Calculated properties

When Fe3Pt2Ni (space group P4/mmm, No. 123) is calculated with HSE06 (remark: doubtful: the cells may be in different spin or electronic states, so their differences needn't come from the stated change), the atomic volume is 13.5 Å³ per atom.